Computed values

When MgCd$_{4}$Se$_{5}$ (space group I$\bar{4}$) is calculated with r2SCAN + spin-orbit coupling, the ratio of electrical conductivity to relaxation time at 900 K without doping is 0.0011 ×10¹⁸ per Ω m s.
When SrAs$_{2}$O$_{6}$ (space group P6$_{3}$/mcm) (evaluated at temperature T = 600 K) is calculated with r2SCAN, the median MFP of heat-carrying phonons is 16 nm, the thermal-conductivity-weighted median phonon group velocity is 3.4 km/s and the median τ of heat-carrying phonons is 5.7 ps.
We ran r2SCAN on BaCuScS$_{3}$ (space group Cmcm) and found that its rms displacement of Ba along the a axis at 298 K is 0.083 angstrom, its rms displacement of Ba along the b axis at 298 K is 0.095 angstrom, its u$_{rms}$,∥c(Ba, 298 K) is 0.119 angstrom, its rms displacement of Cu along the a axis at 298 K is 0.112 angstrom, its rms displacement of Cu along the b axis at 298 K is 0.106 angstrom and its u$_{rms}$,∥c(Cu, 298 K) is 0.100 angstrom.
We ran r2SCAN on the O 1s core level of strontium peroxide (space group Pnma) (reference: IrO2, in space group 136) and found that its VBM-referenced binding energy (BE) is 530.72 eV, its core-level binding energy shift is 0.72 eV, its ΔBE (initial-state contribution) is -1.48 eV and its relaxation contribution to the binding energy shift is 2.20 eV.
When CaW(PO$_{4}$)$_{2}$ (space group C2/m) is calculated with r2SCAN+U (remark: has imaginary modes), the largest imaginary phonon frequency is -211 cm⁻¹, the phonon cut-off frequency ν$_{max}$ is 1224 cm⁻¹ and the highest zone-centre LO frequency is 1224 cm⁻¹.
We ran r2SCAN on Al$_{4}$GeO$_{8}$ (space group C2/m) (evaluated at temperature T = 600 K) and found that its phonon frequency below which 50% of the heat is carried for a grain size of 100 nm is 180 cm⁻¹ and its phonon frequency below which 90% of the heat is carried for a grain size of 100 nm is 435 cm⁻¹.
We ran r2SCAN + spin-orbit coupling on holes in the valence band of tetragonal potassium azide and found that its 300 K Seebeck coefficient when doped to 1e+18 carriers per cubic centimeter is 616 μV K⁻¹, its 300 K Seebeck coefficient when doped to 1e+19 carriers per cubic centimeter is 418 μV K⁻¹, its 300 K Seebeck coefficient when doped to 1e+20 carriers per cubic centimeter is 229 μV K⁻¹ and its 300 K Seebeck coefficient when doped to 1e+21 carriers per cubic centimeter is 90 μV K⁻¹.
When PbBi$_{4}$Te$_{7}$ (space group P$\bar{3}$m1) is calculated with r2SCAN+rVV10, the d$_{NN}$(Bi–Te) is 3.06 angstrom and the d$_{NN}$(Pb–Te) is 3.22 angstrom.